| formula | symmetry | method | reflectivity at 450 nm [%] | reflectivity at 550 nm [%] | reflectivity at 633 nm [%] | reflectivity at 650 nm [%] |
|---|---|---|---|---|---|---|
| ordered In0.5Ga0.5 | Pmmm | DFT (r2SCAN) | 91 | 91 | 90 | 90 |
| CaCu2Zn10 | Fmmm | DFT (r2SCAN) | 68 | 71 | 73 | 73 |
| Sc2MgRh | P4/mmm | DFT (r2SCAN) | 38 | 51 | 55 | 55 |
| Ba4Mg3Au | P4/mmm | DFT (r2SCAN) | 49 | 50 | 46 | 45 |
| Mg2Pd21P6 | Fm-3m | DFT (r2SCAN) | 44 | 58 | 60 | 60 |
| Ba2PdPt3 | R-3m | DFT (r2SCAN) | 42 | 59 | 55 | 55 |
| TiIrGe | Pnma | DFT (r2SCAN) | 49 | 50 | 53 | 54 |
| Mg2Pd3Cu | P-3m1 | DFT (r2SCAN) | 56 | 58 | 66 | 67 |